Computed values

Crystal, Symmetry, Functional, Result
Y2Ru2O7, Fd-3m, r2SCAN, magnetisation μ₀M with spins free to rotate 0.00 T
tetragonal spinel Mn3O4, -, r2SCAN, magnetisation μ₀M with spins free to rotate 0.00 T; EFM − E_min (minimum over collinear and non-collinear orders) 85 meV per magnetic atom
LuZnFeO4, R3m, r2SCAN, magnetisation μ₀M with spins free to rotate 0.00 T; EFM − E_min (minimum over collinear and non-collinear orders) 270 meV per magnetic atom